{"compound": "gas-phase dissociative ionization e⁻ + PH2(NMe2) → PH2⁺ + NMe2 + 2 e⁻", "method": "B2GP-PLYP-D3(BJ)//ωB97X-D3(BJ)", "remark": "not checked against measurements", "thermochemical threshold at 0 K [eV]": 12.55}
{"compound": "the gas-phase dissociative ionization e⁻ + Ru(CO)(NH3) → Ru(CO) + NH3⁺ + 2 e⁻", "method": "CCSD(T)//ωB97X-D3(BJ)", "remark": "not checked against measurements", "thermochemical threshold at 0 K [eV]": 11.40}
{"compound": "gas-phase dissociative electron attachment e⁻ + NbCl4(SMe) → NbCl3(SMe)⁻ + Cl", "method": "B2GP-PLYP-D3(BJ)//ωB97X-D3(BJ)", "remark": "not checked against measurements", "thermochemical threshold at 0 K [eV]": 1.06}
{"compound": "the gas-phase dissociative ionization e⁻ + ZnEt2(SMe2) → ZnEt2 + Me2S⁺ + 2 e⁻", "method": "B2GP-PLYP-D3(BJ)//ωB97X-D3(BJ)", "remark": "not checked against measurements", "thermochemical threshold at 0 K [eV]": 8.82}